Simulation summary

Formula  Symmetry  Case  Method  Remark  Result
pristine RuAl(110)  -  F atom (bonded to Al and Ru of the surface) of reacted MoF6 (split into F5Mo (on Al and Ru) and F (on Al and Ru)), adsorbate coverage of 1.00 per nm²  RPBE ΔSCF on r2SCAN+rVV10 geometries  its lab check passed, but had no case like this; other products may be lower  F 1s core-level binding energy (CLBE, Fermi-level reference, aligned to one measured peak) 684.17 eV
C49 TiSi2  Cmcm  axes a < c < b  r2SCAN + Boltzmann transport with electron-phonon scattering  this method missed its lab check on Hall coefficients for a constant mean free path; so anisotropic that a polycrystal's value can lie far from the mean  ordinary Hall effect (OHE) coefficient in a weak a-axis magnetic field at 295 K (negative for electrons) -14.7 ×10⁻¹⁰ m³/C; 295 K ordinary Hall coeff. (low field, B along b, − for electrons, + for holes) -0.601 ×10⁻¹⁰ m³/C; ordinary Hall coefficient R0 in the low-field limit (T = 295 K, H ∥ c, negative for electrons) -5.24 ×10⁻¹⁰ m³/C; ordinary Hall coefficient R0 in the weak-field limit at 295 K, averaged over directions (negative for electron-like carriers) -6.86 ×10⁻¹⁰ m³/C; Hall mobility μH limited by electron-phonon scattering (T = 295 K, from orientationally averaged quantities) 40 cm2/V·s